According to hybrid DFT (HSE06), In3GaAlAs5 (Cm) has a hole mass (harmonic mean over directions) of 0.128 m_e.
According to HSE06+D3, Ca4ClF3At4 (I-42m) has a highest zone-centre vibration of the computed cell of 313.6 cm⁻¹.
At the DFT (r2SCAN) level, Lu2SiSe (R-3m) shows an energy of formation of -1.39 eV/atom.
At the DFT (r2SCAN) level, MgCu2GeTeSe3 (Cm) shows a hole mass (harmonic mean over directions) of 0.242 m_e, a highest zone-centre vibration of the computed cell of 284.7 cm⁻¹ and an energy of mixing from MgCu2GeSe4 and MgCu2GeTe4 in the I-42m structure of 11.06 meV/atom.
At the DFT (PBEsol) level, In4GaP4As (I-4m2) (at 0.5 GPa) shows a lowest optical phonon at the zone centre (negative if imaginary) of 45.26 cm⁻¹.
At the DFT (LDA) level, YCu4Ga (Cmmm) shows an energy of formation of -0.32 eV/atom.
According to TASK, Ga4PAs2Sb (I-4) has a computed band gap of 1.35 eV.
At the MACE-MPA-0 (machine-learned potential) level, Hf2Ti2CN3 (Cmmm) shows a shear modulus (Hill average) of 171.2 GPa, a Young's modulus (Hill average) of 424.8 GPa, a Poisson's ratio (Hill average) of 0.240, a longitudinal speed of sound in a polycrystal of 7.202 km/s, a transverse speed of sound in a polycrystal of 4.210 km/s and an elastic Debye temperature of 627.2 K.
At the hybrid DFT (HSE06) level, TlIrTe2 (P-3m1) shows an energy of formation of -0.39 eV/atom.
According to WC, TaCu2Al (P4/mmm) has a density of states within about 0.2 eV of the Fermi level of 0.483 states/eV per atom and a mean Fermi velocity of 5.957 10⁵ m/s.
At the SevenNet-l3i5 (machine-learned potential) level, Ba6Bi3IBr2 (C2/m) shows a bulk modulus of 22 GPa.
According to TM, KIrSe2 (P-3m1) has a volume of 22.8 Å³/atom.
At the hybrid DFT (HSE06) level, BaSrPdGa (R3m) shows a lowest optical phonon at the zone centre (negative if imaginary) of 50.22 cm⁻¹.
At the rVV10 level, HgHBr (P1) shows a volume of 25.8 Å³/atom.
At the HISS level, SrCaIn2Sn8 (C2/m) shows a density of states within about 0.4 eV of the Fermi level of 0.339 states/eV per atom and an energy of mixing from SrInSn4 and CaInSn4 in the Immm structure of 2.280 meV/atom.
According to hybrid DFT (HSE06), PdSi2 (I4/mcm) (remark: without LO-TO splitting) has a top optical phonon of 402 cm-1.